Calculated properties

With LAK, we obtain for α-tungsten carbide a c-axis resistivity scaling figure of merit (ρ0λ) of 36.84 10⁻¹⁶ Ω m².
With DFT (PBE), we obtain for tetragonal C3HfTaW (space group I4mm) (lattice fixed to that of TaNbWC3) a c-axis resistivity scaling figure of merit (ρ0λ) of 17.05 10⁻¹⁶ Ω m².